DFT results

With r2SCAN, we obtain for Mo substituting for V in Hf3Ti2VN6 [P3m1] (1 in 4) a density of states within about 0.4 eV of the Fermi level of 0.382 states/eV per atom. Calculations on Ca3NZn [Pm-3m, cubic] with MGGAC yield a density of states within about 0.4 eV of the Fermi level of 0.546 states/eV per atom.